DFT results

r²SCAN+U+rVV10 shifted to the HSE06 gap run on vanadium(IV) fluoride (VF4) (C2/m) finished: static refractive index n(0) = 1.67, ε_∞ = 2.79, refractive index n (λ = 589 nm) = 1.70, long-wavelength refractive-index anisotropy = 0.363, birefringence value (Δn) at λ = 589 nm = 0.392, V-number = 37
r²SCAN+rVV10 shifted to the HSE06 gap run on bismuth magnesium sulfide Bi2MgS4 (R-3m) finished: static refractive index n(0) = 3.09, ε_∞ = 9.58, refractive index n (λ = 589 nm) = 3.53, long-wavelength refractive-index anisotropy = 0.090, birefringence value (Δn) at λ = 589 nm = 0.157, lowest photon energy with direct absorption coefficient α_dir ≥ 1 μm⁻¹ = 2.31 eV
r²SCAN+rVV10 shifted to the HSE06 gap run on rubidium thallium gold iodide RbTlAu2I4 (I222) finished: static refractive index n(0) = 2.27, ε_∞ = 5.13, refractive index n (λ = 589 nm) = 2.41, long-wavelength refractive-index anisotropy = 0.228, birefringence value (Δn) at λ = 589 nm = 0.263, V-number = 11
r²SCAN shifted to the HSE06 gap run on silver palladium oxide AgPdO2 (Pmna) finished: static refractive index n(0) = 3.80, ε_∞ = 14.5, refractive index n (λ = 589 nm) = 1.41, long-wavelength refractive-index anisotropy = 0.279, birefringence value (Δn) at λ = 589 nm = 1.542, lowest photon energy with direct absorption coefficient α_dir ≥ 1 μm⁻¹ = 1.52 eV
r²SCAN+U+rVV10 shifted to the HSE06 gap run on sodium cadmium manganese bromide Na2CdMnBr6 (R3) finished: static refractive index n(0) = 1.89, ε_∞ = 3.58, refractive index n (λ = 589 nm) = 1.95, long-wavelength refractive-index anisotropy = 0.003, birefringence value (Δn) at λ = 589 nm = 0.006, V-number = 22
r²SCAN+rVV10 shifted to the HSE06 gap run on MgAl2H8 (P-3m1) finished: static refractive index n(0) = 1.68, ε_∞ = 2.81, refractive index n (λ = 589 nm) = 1.71, long-wavelength refractive-index anisotropy = 0.019, birefringence value (Δn) at λ = 589 nm = 0.021, V-number = 28
r²SCAN+rVV10 shifted to the HSE06 gap run on (Cl2)(AsF6) (C2/m) finished: static refractive index n(0) = 1.86, ε_∞ = 3.46, refractive index n (λ = 589 nm) = 2.32, long-wavelength refractive-index anisotropy = 0.520, birefringence value (Δn) at λ = 589 nm = 1.215, lowest photon energy with direct absorption coefficient α_dir ≥ 1 μm⁻¹ = 1.65 eV
r²SCAN shifted to the HSE06 gap run on Al2Ge2O7 (C2/c) finished: static refractive index n(0) = 1.68, ε_∞ = 2.83, refractive index n (λ = 589 nm) = 1.70, long-wavelength refractive-index anisotropy = 0.017, birefringence value (Δn) at λ = 589 nm = 0.018, V-number = 62
r²SCAN+rVV10 shifted to the HSE06 gap run on RbH2SBr (Pmma) finished: static refractive index n(0) = 1.62, ε_∞ = 2.63, refractive index n (λ = 589 nm) = 1.65, long-wavelength refractive-index anisotropy = 0.085, birefringence value (Δn) at λ = 589 nm = 0.094, V-number = 33
r²SCAN+rVV10 shifted to the HSE06 gap run on rubidium silver thulium chloride RbAgTmCl5 (C2/c) finished: static refractive index n(0) = 1.72, ε_∞ = 2.95, refractive index n (λ = 589 nm) = 1.74, long-wavelength refractive-index anisotropy = 0.031, birefringence value (Δn) at λ = 589 nm = 0.034, V-number = 38
r²SCAN+U shifted to the HSE06 gap run on FrCo3O6 (C2/m) finished: static refractive index n(0) = 2.31, ε_∞ = 5.32, refractive index n (λ = 589 nm) = 2.54, long-wavelength refractive-index anisotropy = 0.422, birefringence value (Δn) at λ = 589 nm = 0.586, lowest photon energy with direct absorption coefficient α_dir ≥ 1 μm⁻¹ = 2.73 eV
r²SCAN shifted to the HSE06 gap with spin–orbit coupling run on tristrontium uranate (Sr3UO6) (P2_1/c) finished: static refractive index n(0) = 1.89, ε_∞ = 3.57, refractive index n (λ = 589 nm) = 1.93, long-wavelength refractive-index anisotropy = 0.024, birefringence value (Δn) at λ = 589 nm = 0.025, V-number = 35